Calculated properties

Q: What does PBEsol on rescaled r2SCAN geometries give for O at a vacancy trap on the Nb sublattice of niobium carbide in Fm-3m, no. 225 (remark: not checked against measurements)?
A: The base-10 logarithm of the number of vacancies per host atom needed to bind half of the oxygen atoms at 100 °C is -56.3, the base-10 logarithm of the number of vacancies per host atom needed to bind half of the oxygen atoms at 400 °C is -31.3 and the base-10 logarithm of the number of vacancies per host atom needed to bind half of the oxygen atoms at 800 °C is -19.7.